Relaxed structures from a DFT study of Na on Zn's site at the Se core of the 30° Shockley partial in ZnSe (F-43m)

They can include metastable forms and reference structures, such as a clean host or a free molecule. Learned potentials proposed many of the starting structures, and made any amorphous part.

The defect in the dipole's cell (NaSe288Zn287, charge -1), relaxed in r2SCAN:
576
Lattice="21.4935 -19.6491 0.9503 20.2659 19.6491 -1.1305 0 0 16.0278" pbc="T T T"
Se 10.992 9.408 -0.535
Zn 27.238 10.262 -0.518
Se 27.238 12.684 -0.479
Zn 17.984 6.915 -0.35
Zn 24.954 6.978 -0.41
Se 17.989 9.381 -0.38
Se 24.938 9.415 -0.428
Zn 13.325 10.174 -0.449
Zn 20.297 10.204 -0.375
Se 13.354 12.661 -0.438
Se 20.314 12.659 -0.354
Zn 15.684 13.456 -0.365
Zn 22.63 13.496 -0.383
Zn 22.725 3.687 -0.264
Se 22.667 6.134 -0.348
Se 22.661 15.942 -0.314
Zn 18.074 16.754 -0.269
Se 20.45 2.855 -0.238
Zn 15.813 3.62 -0.229
Se 25.251 -0.422 -0.063
Zn 20.604 0.408 -0.075
Zn 27.49 0.468 -0.086
Se 13.624 2.695 -0.148
Se 23.121 -3.682 0.099
Zn 18.444 -2.864 0.097
Zn 25.426 -2.88 0.124
Zn 13.698 0.298 0.102
Se 16.166 -3.701 0.16
Se 30.202 -3.622 0.233
Se 13.925 -6.983 0.342
Zn 30.185 -6.13 0.321
Zn 11.582 -2.858 0.373
Zn 9.296 -6.153 0.552
Se 9.291 -3.751 0.633
Zn 32.554 -2.918 0.572
Se 37.229 -3.723 0.66
Zn 4.723 -2.861 0.761
Se 39.682 -0.433 0.805
Se 4.782 -0.417 0.869
Se 32.765 -0.418 0.852
Zn 37.408 0.41 0.855
Zn 9.581 0.278 1.026
Zn 2.527 0.425 0.954
Se 37.571 2.858 1.057
Zn 5.076 3.675 1.194
Zn 33.079 3.796 1.202
Se 9.843 2.782 1.274
Se 33.065 6.208 1.272
Zn 30.741 0.671 1.406
Zn 7.525 6.881 1.353
Se 30.752 3.035 1.453
Se 12.163 6.038 1.506
Zn 28.411 7.035 1.461
Se 28.409 9.454 1.473
Zn 26.093 13.519 1.538
Zn 12.234 3.512 1.616
Se 26.133 6.163 1.591
Zn 14.475 6.861 1.59
Se 14.49 9.353 1.563
Se 21.47 9.399 1.627
Zn 16.805 10.171 1.617
Zn 23.774 10.234 1.583
Se 16.837 12.642 1.638
Se 23.779 12.674 1.611
Se 23.907 2.86 1.75
Zn 26.162 3.73 1.665
Se 19.193 6.123 1.662
Zn 21.487 6.949 1.653
Zn 19.159 13.468 1.654
Se 19.208 15.927 1.725
Zn 21.537 16.772 1.703
Se 17.033 2.837 1.788
Zn 19.299 3.669 1.777
Se 21.793 -0.419 1.943
Se 28.709 -0.405 1.942
Zn 17.177 0.389 1.949
Zn 24.065 0.417 1.923
Se 24.21 -16.77 2.105
Zn 19.63 -15.948 2.129
Se 19.634 -3.686 2.108
Se 26.64 -3.672 2.148
Zn 21.928 -2.869 2.09
Se 14.942 -0.489 2.066
Se 19.697 -13.498 2.203
Se 26.651 -13.503 2.207
Zn 22.024 -12.673 2.178
Se 22.04 -10.216 2.205
Zn 17.416 -9.392 2.249
Zn 24.363 -9.408 2.214
Se 17.388 -6.955 2.236
Se 24.354 -6.943 2.188
Zn 19.689 -6.131 2.183
Zn 26.674 -6.15 2.231
Zn 15.002 -2.91 2.185
Zn 28.96 -2.894 2.193
Zn 15.123 -12.645 2.292
Se 29.014 -10.266 2.301
Se 15.106 -10.219 2.334
Se 31.347 -6.942 2.348
Se 12.733 -3.758 2.343
Zn 31.33 -9.436 2.399
Zn 12.761 -6.162 2.356
Zn 10.461 -9.389 2.488
Se 10.449 -6.973 2.542
Zn 33.687 -6.187 2.51
Se 33.731 -3.7 2.579
Zn 8.157 -2.811 2.622
Se 5.843 -3.705 2.742
Zn 36.086 -2.91 2.666
Se 36.227 -0.441 2.844
Zn 6.045 0.373 2.842
Zn 40.851 0.413 2.819
Se 1.367 -0.419 2.95
Se 8.259 -0.446 2.896
Zn 33.987 0.46 2.878
Zn 36.468 3.713 3.071
Se 6.267 2.846 3.166
Se 34.143 2.885 3.184
Zn 8.69 3.494 3.301
Zn 31.912 7.028 3.295
Se 8.672 6.031 3.368
Zn 29.556 3.832 3.473
Se 29.592 6.237 3.451
Zn 10.996 6.86 3.484
Se 10.999 9.365 3.455
Zn 27.243 10.27 3.489
Se 27.243 12.694 3.529
Se 15.687 6.096 3.618
Zn 24.958 6.983 3.598
Se 17.986 9.378 3.626
Se 24.942 9.42 3.58
Zn 13.325 10.162 3.556
Zn 20.296 10.205 3.631
Se 13.351 12.648 3.567
Zn 15.681 13.449 3.64
Zn 22.633 13.5 3.622
Se 13.452 2.787 3.693
Se 27.339 2.894 3.674
Zn 15.739 3.624 3.721
Se 22.671 6.137 3.66
Zn 17.993 6.912 3.656
Se 20.316 12.66 3.653
Se 22.673 15.947 3.693
Zn 18.071 16.75 3.736
Se 20.476 2.851 3.792
Zn 22.746 3.692 3.754
Se 11.461 -0.52 3.864
Se 25.253 -0.421 3.944
Zn 20.627 0.404 3.943
Zn 27.492 0.471 3.92
Se 18.358 -0.429 3.973
Zn 13.672 0.316 4.017
Se 20.748 -16.782 4.126
Zn 23.082 -15.948 4.109
Se 23.124 -3.681 4.106
Zn 18.461 -2.871 4.113
Zn 25.428 -2.879 4.13
Se 23.163 -13.488 4.179
Zn 18.563 -12.667 4.214
Zn 25.502 -12.68 4.198
Se 18.568 -10.223 4.246
Se 25.522 -10.211 4.223
Zn 20.882 -9.4 4.208
Se 20.864 -6.948 4.188
Se 27.861 -6.939 4.248
Zn 23.173 -6.139 4.183
Se 16.183 -3.714 4.195
Se 30.201 -3.62 4.24
Se 16.244 -13.498 4.283
Zn 27.857 -9.426 4.282
Zn 16.224 -6.144 4.253
Zn 30.182 -6.126 4.33
Zn 13.948 -9.399 4.351
Se 13.926 -6.977 4.357
Zn 11.58 -2.846 4.355
Se 11.629 -10.203 4.475
Zn 9.293 -6.117 4.56
Se 9.275 -3.71 4.625
Zn 32.553 -2.918 4.58
Se 37.227 -3.729 4.665
Zn 4.734 -2.846 4.758
Se 39.679 -0.436 4.809
Se 4.822 -0.397 4.863
Se 32.765 -0.419 4.861
Zn 37.406 0.408 4.861
Zn 2.553 0.426 4.952
Se 37.566 2.856 5.063
Zn 5.113 3.683 5.148
Zn 33.08 3.796 5.21
Se 33.066 6.209 5.28
Zn 7.514 6.909 5.333
Zn 30.743 0.672 5.415
Se 9.893 2.772 5.387
Se 30.753 3.037 5.461
Se 12.177 6.089 5.526
Zn 28.415 7.04 5.468
Se 28.412 9.46 5.48
Zn 26.097 13.527 5.542
Zn 12.209 3.601 5.609
Se 26.137 6.166 5.598
Zn 14.497 6.886 5.61
Se 14.496 9.368 5.573
Se 21.469 9.399 5.633
Zn 16.814 10.178 5.626
Zn 23.774 10.238 5.589
Se 16.839 12.647 5.644
Se 23.783 12.681 5.617
Zn 10.268 0.286 5.746
Zn 26.173 3.734 5.676
Se 19.187 6.121 5.672
Zn 21.485 6.947 5.661
Zn 19.162 13.471 5.661
Se 19.21 15.93 5.73
Zn 21.538 16.775 5.704
Se 16.967 2.844 5.751
Se 23.92 2.86 5.763
Zn 19.254 3.666 5.765
Se 28.709 -0.401 5.949
Zn 24.075 0.416 5.935
Se 14.898 -0.438 6.031
Se 21.805 -0.423 5.961
Zn 17.159 0.396 5.951
Se 24.239 -16.766 6.095
Zn 19.621 -15.947 6.132
Se 19.645 -3.691 6.122
Zn 21.937 -2.872 6.102
Se 19.695 -13.497 6.209
Se 26.65 -13.494 6.198
Zn 22.019 -12.668 6.182
Se 22.038 -10.212 6.211
Zn 24.359 -9.402 6.219
Se 17.397 -6.964 6.249
Se 24.353 -6.938 6.195
Zn 19.697 -6.136 6.194
Zn 26.672 -6.145 6.236
Se 26.64 -3.669 6.154
Zn 14.994 -2.872 6.185
Zn 28.959 -2.889 6.199
Zn 15.124 -12.646 6.3
Se 15.109 -10.219 6.342
Se 29.012 -10.249 6.293
Zn 17.421 -9.399 6.259
Se 31.35 -6.953 6.348
Se 12.723 -3.728 6.341
Zn 31.34 -9.453 6.392
Zn 12.762 -6.143 6.366
Zn 10.464 -9.379 6.493
Se 10.451 -6.961 6.542
Zn 33.688 -6.191 6.515
Se 33.732 -3.704 6.584
Se 5.849 -3.689 6.748
Zn 36.086 -2.912 6.672
Zn 8.173 -2.838 6.659
Zn 40.851 0.413 6.818
Se 1.369 -0.415 6.94
Se 8.22 -0.42 6.924
Se 36.229 -0.442 6.851
Zn 5.988 0.456 6.862
Zn 33.989 0.46 6.885
Zn 36.471 3.713 7.08
Se 6.257 2.898 7.161
Se 34.145 2.885 7.191
Zn 8.669 3.632 7.311
Zn 31.912 7.031 7.301
Se 8.656 6.118 7.361
Zn 29.558 3.834 7.482
Se 29.593 6.24 7.458
Zn 11.002 6.884 7.52
Se 11.002 9.383 7.464
Zn 27.242 10.272 7.495
Se 27.243 12.699 7.535
Se 13.445 2.83 7.638
Se 15.687 6.108 7.635
Zn 24.957 6.984 7.604
Se 17.987 9.382 7.635
Se 24.942 9.421 7.586
Zn 13.328 10.17 7.572
Zn 20.298 10.206 7.639
Se 13.354 12.655 7.574
Zn 15.685 13.453 7.649
Zn 22.632 13.502 7.629
Se 27.343 2.895 7.685
Zn 15.747 3.639 7.733
Se 22.67 6.137 7.666
Zn 17.994 6.918 7.67
Se 20.316 12.662 7.66
Se 22.668 15.95 7.698
Zn 18.075 16.753 7.742
Se 20.46 2.852 7.775
Zn 22.734 3.691 7.752
Se 11.465 -0.457 7.919
Zn 20.613 0.405 7.945
Zn 27.496 0.471 7.931
Se 18.342 -0.425 7.969
Se 25.257 -0.421 7.957
Zn 13.71 0.398 8.023
Se 20.746 -16.781 8.122
Zn 23.078 -15.944 8.087
Se 23.128 -3.682 8.119
Zn 18.457 -2.868 8.115
Zn 25.431 -2.88 8.141
Se 23.163 -13.486 8.178
Zn 18.565 -12.669 8.224
Zn 25.499 -12.674 8.195
Se 25.522 -10.206 8.225
Zn 20.885 -9.401 8.22
Se 20.868 -6.95 8.2
Zn 23.177 -6.14 8.196
Se 16.177 -3.705 8.182
Se 30.202 -3.617 8.243
Se 16.246 -13.498 8.291
Se 18.572 -10.225 8.257
Zn 27.855 -9.417 8.282
Se 27.861 -6.932 8.25
Zn 16.224 -6.136 8.252
Zn 30.184 -6.123 8.326
Zn 11.564 -2.847 8.35
Zn 13.948 -9.394 8.355
Se 13.926 -6.971 8.358
Se 11.63 -10.198 8.479
Zn 9.299 -6.133 8.567
Se 9.279 -3.716 8.645
Zn 32.555 -2.916 8.584
Se 37.23 -3.726 8.672
Zn 4.727 -2.844 8.764
Se 39.685 -0.433 8.814
Se 4.8 -0.394 8.861
Se 32.766 -0.418 8.866
Zn 37.411 0.409 8.866
Zn 2.53 0.427 8.954
Zn 9.463 0.359 9.054
Se 37.573 2.857 9.069
Zn 5.045 3.704 9.13
Zn 33.082 3.797 9.217
Se 9.795 2.817 9.335
Se 33.067 6.21 9.285
Zn 30.744 0.673 9.422
Zn 7.498 6.942 9.353
Se 30.755 3.037 9.469
Se 12.154 6.053 9.536
Zn 28.412 7.039 9.475
Se 28.411 9.46 9.486
Zn 12.206 3.524 9.631
Se 26.134 6.165 9.604
Zn 14.469 6.869 9.632
Se 14.49 9.359 9.583
Se 21.47 9.398 9.639
Zn 16.807 10.173 9.637
Zn 23.774 10.235 9.596
Se 23.778 12.677 9.624
Zn 26.091 13.52 9.552
Se 16.986 2.844 9.738
Zn 26.163 3.732 9.681
Se 19.19 6.122 9.679
Zn 21.485 6.948 9.668
Se 16.838 12.645 9.652
Zn 19.16 13.471 9.668
Se 19.209 15.93 9.738
Zn 21.538 16.775 9.714
Se 23.908 2.86 9.766
Zn 19.263 3.666 9.761
Zn 17.131 0.395 9.95
Zn 24.066 0.417 9.94
Se 14.875 -0.445 10.022
Se 21.794 -0.42 9.964
Se 28.712 -0.404 9.959
Se 24.196 -16.765 10.087
Zn 19.632 -15.949 10.139
Se 19.638 -3.686 10.127
Zn 21.931 -2.87 10.108
Se 19.7 -13.499 10.217
Se 26.639 -13.479 10.199
Zn 22.026 -12.674 10.191
Se 22.044 -10.217 10.221
Zn 24.367 -9.408 10.232
Se 24.358 -6.943 10.206
Zn 19.693 -6.131 10.2
Zn 26.677 -6.148 10.247
Se 26.643 -3.671 10.164
Zn 14.98 -2.874 10.171
Zn 28.963 -2.893 10.207
Zn 15.126 -12.645 10.306
Se 15.109 -10.218 10.345
Se 29.006 -10.222 10.298
Zn 17.42 -9.393 10.266
Se 17.393 -6.956 10.253
Se 31.349 -6.929 10.349
Se 12.708 -3.716 10.342
Zn 31.333 -9.421 10.392
Zn 12.76 -6.125 10.362
Zn 10.463 -9.38 10.499
Se 10.452 -6.962 10.55
Zn 33.69 -6.181 10.522
Se 33.733 -3.696 10.59
Zn 8.159 -2.865 10.683
Zn 36.088 -2.908 10.678
Se 5.833 -3.698 10.755
Zn 40.853 0.414 10.828
Se 8.16 -0.449 10.915
Se 36.231 -0.438 10.856
Zn 5.933 0.43 10.893
Zn 33.99 0.461 10.891
Se 1.372 -0.415 10.954
Se 6.139 2.882 11.133
Zn 36.474 3.713 11.086
Se 34.147 2.887 11.198
Zn 8.509 3.629 11.263
Zn 31.912 7.028 11.307
Se 8.645 6.122 11.351
Zn 29.554 3.832 11.488
Se 29.591 6.237 11.464
Zn 10.999 6.92 11.523
Se 10.992 9.419 11.452
Zn 27.24 10.266 11.503
Se 27.238 12.69 11.541
Se 13.473 2.794 11.586
Se 15.687 6.103 11.64
Zn 24.954 6.98 11.612
Se 17.99 9.382 11.641
Se 24.939 9.417 11.593
Zn 13.325 10.178 11.579
Zn 20.298 10.206 11.645
Se 13.355 12.664 11.58
Zn 22.631 13.499 11.638
Se 27.338 2.893 11.689
Zn 15.712 3.62 11.701
Se 22.667 6.134 11.673
Zn 17.984 6.915 11.674
Se 20.315 12.661 11.667
Zn 15.685 13.458 11.655
Se 22.665 15.946 11.707
Zn 18.074 16.755 11.749
Se 20.449 2.854 11.784
Zn 22.725 3.688 11.76
Se 11.438 -0.527 11.858
Zn 20.598 0.407 11.948
Zn 27.492 0.469 11.936
Se 18.325 -0.418 11.97
Se 25.253 -0.423 11.96
Zn 13.621 0.396 12.022
Se 20.75 -16.781 12.135
Zn 23.085 -15.947 12.111
Se 23.125 -3.683 12.124
Zn 18.442 -2.86 12.118
Zn 25.429 -2.882 12.148
Se 23.167 -13.489 12.191
Zn 18.567 -12.668 12.23
Zn 25.506 -12.685 12.216
Se 25.528 -10.213 12.239
Zn 20.886 -9.401 12.226
Se 20.867 -6.95 12.205
Zn 23.177 -6.141 12.202
Se 16.163 -3.697 12.182
Se 16.247 -13.497 12.297
Se 18.571 -10.223 12.262
Zn 27.861 -9.42 12.304
Se 27.864 -6.934 12.264
Zn 16.217 -6.127 12.256
Zn 30.187 -6.125 12.342
Se 30.204 -3.618 12.253
Zn 13.947 -9.395 12.356
Se 13.923 -6.973 12.353
Zn 11.573 -2.82 12.414
Se 11.629 -10.202 12.484
Zn 9.293 -6.136 12.576
Zn 32.556 -2.915 12.593
Se 9.279 -3.728 12.659
Se 37.23 -3.722 12.679
Zn 4.726 -2.854 12.782
Se 39.683 -0.432 12.821
Se 4.791 -0.406 12.903
Se 32.767 -0.416 12.873
Zn 37.409 0.411 12.874
Zn 9.481 0.32 12.985
Zn 2.527 0.426 12.978
Se 37.573 2.858 13.078
Se 9.497 2.738 13.242
Zn 5.075 3.678 13.188
Zn 33.081 3.796 13.223
Se 33.066 6.209 13.292
Zn 30.742 0.672 13.428
Zn 7.514 6.91 13.366
Se 30.753 3.036 13.475
Se 12.16 6.192 13.516
Zn 28.411 7.035 13.481
Se 28.408 9.453 13.493
Se 26.133 6.162 13.611
Zn 14.458 6.908 13.616
Se 14.51 9.396 13.587
Se 21.467 9.395 13.647
Zn 16.821 10.194 13.641
Zn 23.771 10.232 13.604
Se 23.777 12.673 13.631
Zn 26.091 13.515 13.561
Zn 26.161 3.729 13.687
Se 19.185 6.119 13.684
Zn 21.48 6.944 13.674
Se 16.845 12.66 13.659
Zn 19.165 13.477 13.675
Se 19.208 15.934 13.745
Zn 21.536 16.775 13.723
Se 16.956 2.849 13.752
Se 23.906 2.858 13.77
Na 12.041 3.432 13.814
Zn 19.237 3.66 13.77
Zn 24.062 0.415 13.944
Se 14.861 -0.434 14.031
Se 21.79 -0.42 13.964
Se 28.71 -0.405 13.964
Zn 17.112 0.4 13.956
Se 24.207 -16.768 14.114
Zn 19.632 -15.948 14.149
Se 19.632 -3.685 14.128
Zn 21.925 -2.869 14.112
Se 19.7 -13.498 14.225
Se 26.648 -13.5 14.219
Zn 22.027 -12.675 14.201
Se 22.044 -10.217 14.228
Zn 24.367 -9.411 14.241
Se 24.357 -6.945 14.213
Zn 19.689 -6.13 14.204
Se 26.641 -3.673 14.172
Zn 14.975 -2.856 14.179
Zn 28.961 -2.893 14.215
Zn 15.124 -12.644 14.312
Se 29.014 -10.244 14.315
Zn 17.417 -9.392 14.27
Se 17.389 -6.956 14.255
Zn 26.676 -6.151 14.258
Se 15.106 -10.217 14.35
Zn 31.341 -9.442 14.41
Se 31.351 -6.942 14.364
Zn 12.765 -6.157 14.371
Se 12.726 -3.755 14.359
Zn 10.461 -9.391 14.505
Zn 33.689 -6.184 14.531
Se 10.452 -6.976 14.553
Se 33.733 -3.697 14.599
Zn 8.166 -2.864 14.698
Zn 36.088 -2.908 14.687
Se 5.838 -3.707 14.767
Zn 40.845 0.414 14.838
Se 8.22 -0.46 14.917
Se 36.23 -0.439 14.865
Zn 5.992 0.4 14.917
Zn 33.989 0.461 14.899
Se 1.36 -0.417 14.968
Zn 36.472 3.714 15.093
Se 6.171 2.858 15.211
Se 34.146 2.886 15.205
Zn 8.566 3.569 15.295
Zn 31.91 7.027 15.315
Se 8.66 6.08 15.376
Zn 29.554 3.831 15.494
Se 29.59 6.236 15.472
Zn 11.005 6.907 15.493
Se 15.688 6.096 15.633
Se 27.337 2.892 15.695
Se 11.497 -0.555 15.884
Se 18.333 -0.422 15.969
Se 20.75 -16.781 16.146
Zn 23.087 -15.95 16.129
Se 23.168 -13.491 16.201
Zn 18.565 -12.667 16.236
Zn 25.51 -12.692 16.226
Se 25.529 -10.219 16.248
Zn 20.883 -9.4 16.231
Se 20.863 -6.949 16.21
Zn 23.173 -6.14 16.206
Se 16.244 -13.496 16.303
Se 18.568 -10.222 16.268
Zn 27.865 -9.435 16.314
Se 27.864 -6.945 16.273
Zn 16.217 -6.131 16.261
Zn 13.947 -9.403 16.368
Se 11.627 -10.204 16.494
